DFT results

r2SCAN predicts that elpasolite K2NaScF6 (Fm-3m) has a ΔH_f of -3.6 eV atom⁻¹.
r2SCAN+U predicts that pyroxene MnCaGe₂O₆ has a ΔH_f of -2.3 eV atom⁻¹.
r2SCAN gives RuOF₃ (P2₁2₁2₁, no. 19) a ΔH_f of -1.7 eV atom⁻¹.
r2SCAN+rVV10 predicts that the cesium lithium scandium chloride Cs₂LiScCl₆ (R3̄m, no. 166) has a ΔH_f of -2.5 eV atom⁻¹.
r2SCAN predicts that Sr₃Ga₃Ge₂NbO₁₄ (P321, no. 150) has a ΔH_f of -2.6 eV atom⁻¹.
r2SCAN predicts that BaRu2P2 (I4/mmm) has a ΔH_f of -1.1 eV atom⁻¹.
r2SCAN+rVV10 gives SnP₂Se₆ (R3, no. 146) a ΔH_f of -0.2 eV atom⁻¹.
r2SCAN+rVV10 predicts that MoW₂Te₂Se₄ (P6̄m2, no. 187) has a ΔH_f of -0.5 eV atom⁻¹.
r2SCAN predicts that Cs2Cu3HfF12 (R-3m) has a ΔH_f of -2.8 eV atom⁻¹.
r2SCAN gives HgOHF (P2₁2₁2₁, no. 19) a ΔH_f of -1.1 eV atom⁻¹.
r2SCAN predicts that PbBrF (P4/nmm, no. 129) has a ΔH_f of -1.9 eV atom⁻¹.
r2SCAN gives Bi₂TbO₄Br (P4/mmm, no. 123) a ΔH_f of -2.2 eV atom⁻¹.
r2SCAN gives the silver magnesium fluoride AgMgF₃ (R3̄c, no. 167) a ΔH_f of -2.8 eV atom⁻¹.
r2SCAN+U gives the lutetium iron oxide LuFe₂O₄ (Pm, no. 6) a ΔH_f of -2.4 eV atom⁻¹.
r2SCAN gives RhAsSe (P213) a ΔH_f of -0.7 eV atom⁻¹.
r2SCAN gives the barium neodymium copper oxide Ba₂NdCu₃O₆ (P4/mmm, no. 123) a ΔH_f of -2.1 eV atom⁻¹.
r2SCAN+rVV10 predicts that NbS₂Cl₂ (C2/m, no. 12) has a ΔH_f of -1.3 eV atom⁻¹.
Experimentally, Sn2Sb2Se5 (phase not stated) has a formation enthalpy of -338.6 kJ/mol, or -0.3899 eV/atom (298 K, EMF). r2SCAN+rVV10 predicts that Sn₂Sb₂Se₅ (P3̄m1, no. 164) has a ΔH_f of -0.3 eV atom⁻¹.
r2SCAN+rVV10 gives As2Se2S (C2/m) a ΔH_f of -0.1 eV atom⁻¹.
r2SCAN predicts that the calcium cadmium arsenide CaCd₂As₂ (P3̄m1, no. 164) has a ΔH_f of -0.7 eV atom⁻¹.
In the lab, MgFe2O4 (magnesioferrite, Fd-3m) shows a formation enthalpy of -1427 kJ/mol (298.15 K). r2SCAN+U predicts that the magnesium iron oxide MgFe₂O₄ (Cmcm, no. 63) has a ΔH_f of -2.0 eV atom⁻¹.
r2SCAN predicts that Ba₂H₃Br (P3̄m1, no. 164) has a ΔH_f of -1.2 eV atom⁻¹.
In the lab, Co2SiO4 (orthorhombic, Pnma) shows a formation enthalpy of -1411 kJ/mol. r2SCAN+U predicts that gamma-Co₂SiO₄ has a ΔH_f of -2.0 eV atom⁻¹.
r2SCAN predicts that BaIn2O4 (P21/m) has a ΔH_f of -2.2 eV atom⁻¹.